Simulation summary

[r2SCAN] IrB3 [P63/mmc, no. 194]: ρ = 10.93 g/cm3, decomposition energy (negative if stable) = 110 meV atom⁻¹, crystal binding energy relative to isolated atoms = 6.45 eV atom⁻¹, density of states at the Fermi level = 0.41 per eV per atom
[r2SCAN+rVV10] BaS3 [P-421m]: ρ = 3.95 g/cm3, decomposition energy (negative if stable) = -53 meV atom⁻¹, crystal binding energy relative to isolated atoms = 4.19 eV atom⁻¹ [experiment: density 3.94 g/cm³ (single crystal, X-ray density, X-ray diffraction)]
[r2SCAN+rVV10] CuInSnS4 thiospinel [Imma, no. 74]: ρ = 4.91 g/cm3, decomposition energy (negative if stable) = -27 meV atom⁻¹, crystal binding energy relative to isolated atoms = 3.84 eV atom⁻¹ [experiment: CuInSnS4 (cubic, Fd-3m): density 4.86 g/cm³ (direct density measurement)]
[r2SCAN] Y5Ru19P12 [P-62m, no. 189]: ρ = 8.54 g/cm3, decomposition energy (negative if stable) = -33 meV atom⁻¹, crystal binding energy relative to isolated atoms = 5.96 eV atom⁻¹, density of states at the Fermi level = 0.42 per eV per atom
[r2SCAN] Ti4TaC4 [I4/m]: ρ = 6.78 g/cm3, decomposition energy (negative if stable) = 55 meV atom⁻¹, crystal binding energy relative to isolated atoms = 7.25 eV atom⁻¹, density of states at the Fermi level = 0.43 per eV per atom
[LDA] CuAu-type TiHg: ρ = 11.95 g/cm3, decomposition energy (negative if stable) = -15 meV atom⁻¹, density of states at the Fermi level = 1.22 per eV per atom
[r2SCAN+rVV10] Ba3Zr2S7 [I4/mmm, no. 139]: ρ = 4.26 g/cm3, decomposition energy (negative if stable) = 7 meV atom⁻¹, crystal binding energy relative to isolated atoms = 5.55 eV atom⁻¹
[r2SCAN+rVV10] NdGa3(BO3)4 [R3, no. 146]: ρ = 5.03 g/cm3
[r2SCAN] SnGeO4 [P-421m]: ρ = 6.63 g/cm3, decomposition energy (negative if stable) = 41 meV atom⁻¹, crystal binding energy relative to isolated atoms = 4.89 eV atom⁻¹
[r2SCAN] Rb2LaNb2O7 [Cmcm]: ρ = 5.54 g/cm3, decomposition energy (negative if stable) = -25 meV atom⁻¹, crystal binding energy relative to isolated atoms = 6.10 eV atom⁻¹, density of states at the Fermi level = 0.10 per eV per atom
[r2SCAN] Cs2SiO2(OH)2 [C2/c, no. 15]: ρ = 3.99 g/cm3, decomposition energy (negative if stable) = 4 meV atom⁻¹, crystal binding energy relative to isolated atoms = 4.50 eV atom⁻¹
[r2SCAN] FeTa4S8 [P63/mmc]: ρ = 7.29 g/cm3, decomposition energy (negative if stable) = -10 meV atom⁻¹, crystal binding energy relative to isolated atoms = 5.80 eV atom⁻¹, density of states at the Fermi level = 0.37 per eV per atom
[r2SCAN+rVV10] BaIn2P2 [P21/m, no. 11]: ρ = 5.24 g/cm3, decomposition energy (negative if stable) = -15 meV atom⁻¹, crystal binding energy relative to isolated atoms = 3.69 eV atom⁻¹
[r2SCAN] B2 TaRu [Pm-3m, no. 221]: ρ = 14.84 g/cm3, crystal binding energy relative to isolated atoms = 7.46 eV atom⁻¹, density of states at the Fermi level = 0.993 per eV per atom [experiment: TaRu (L1_0, P4/mmm): density 14.83 g/cm³]
[r2SCAN] CuS2 [Pa-3, no. 205]: ρ = 4.38 g/cm3, decomposition energy (negative if stable) = 10 meV atom⁻¹, crystal binding energy relative to isolated atoms = 3.45 eV atom⁻¹, density of states at the Fermi level = 0.48 per eV per atom [experiment: density 4.24 g/cm³ (pyrite type)]
[r2SCAN] NbAu8 [I4/mmm]: ρ = 17.31 g/cm3, decomposition energy (negative if stable) = 73 meV atom⁻¹, crystal binding energy relative to isolated atoms = 3.74 eV atom⁻¹, density of states at the Fermi level = 0.41 per eV per atom
[r2SCAN] BaNi2Ga5 [Immm, no. 71]: ρ = 6.89 g/cm3, decomposition energy (negative if stable) = 29 meV atom⁻¹, crystal binding energy relative to isolated atoms = 3.65 eV atom⁻¹, density of states at the Fermi level = 0.28 per eV per atom
[r2SCAN] Ba4InSbO8 [Cmmm, no. 65]: ρ = 6.53 g/cm3, decomposition energy (negative if stable) = -55 meV atom⁻¹, crystal binding energy relative to isolated atoms = 5.10 eV atom⁻¹
[r2SCAN+U] V2F7 [C2/c, no. 15]: ρ = 3.03 g/cm3, decomposition energy (negative if stable) = 7 meV atom⁻¹
[r2SCAN+U] Rb2NiO2 [I4/mmm]: ρ = 3.85 g/cm3, decomposition energy (negative if stable) = -57 meV atom⁻¹
[r2SCAN] CaGa [Cmcm, no. 63]: ρ = 3.54 g/cm3, decomposition energy (negative if stable) = -3 meV atom⁻¹, crystal binding energy relative to isolated atoms = 3.00 eV atom⁻¹, density of states at the Fermi level = 0.44 per eV per atom
[r2SCAN] LaNi2GaGe [P4/nmm, no. 129], treated as non-magnetic: ρ = 7.71 g/cm3, crystal binding energy relative to isolated atoms = 4.65 eV atom⁻¹, density of states at the Fermi level = 0.796 per eV per atom
[r2SCAN] MgAl2Te4 [I-4, no. 82]: ρ = 4.24 g/cm3, decomposition energy (negative if stable) = -12 meV atom⁻¹, crystal binding energy relative to isolated atoms = 3.28 eV atom⁻¹
[r2SCAN+U] Cs2V3O8 [P4bm, no. 100]: ρ = 3.75 g/cm3, decomposition energy (negative if stable) = -8 meV atom⁻¹